Calculated properties

Crystal & Space group & Case & Theory & Remark & Result \\
\hline
CaAgF4 & I4/mcm & - & optB88-vdW & - & formation energy -2.82 eV per atom \\
YScZr6Cu4 & I4mm & - & GGA-PBEsol & - & formation energy -0.11 eV per atom \\
MnCu5Al & P4/mmm & on the lattice of MnAu5Al & r²SCAN & - & net magnetic moment 0.00 μB per atom \\
CuInSe2 & Cmmm & P2/m order with 67% unlike pairs & r²SCAN & doubtful: it includes the strain energy of another functional's geometry & energy relative to the R-3m order 23.34 meV/atom \\